DFT results

| Crystal | Space group | Theory | Result |
|---|---|---|---|
| V₄W | R3̄m | r²SCAN | computed Eg 0.00 eV |
| Pd13Al5 | C2/m | r²SCAN | Pd 4d PDOS per atom integrated over occupied states 9.4; normalized first moment of the occupied Pd 4d projected density of states about EF -3.10 eV; Al 3p PDOS per atom integrated over occupied states 1.9; normalized first moment of the occupied Al 3p projected density of states about EF -4.00 eV |
| Ti₃Mn₂Pd | P4/mmm | r²SCAN | interband ε2 at 0.5 eV 40; interband ε2 at 0.75 eV 45; interband ε2 at 1 eV 47; interband ε2 at 1.25 eV 43; interband ε2 at 1.5 eV 32; interband ε2 at 2 eV 29 |
| LaCeCd₂As₂O₂ | P4mm | r²SCAN | Ce magnetic moment 0.90 μ_B |